Simulation summary

## zinc-blende CdTe in F-43m, interstitial H next to interstitial H, charge 0, D2d symmetry
PBEsol at r²SCAN's lattice results
hydrogen–hydrogen bond distance in the defect centre (cell of 64 sites, Brillouin zone sampled at one point): 0.772 angstrom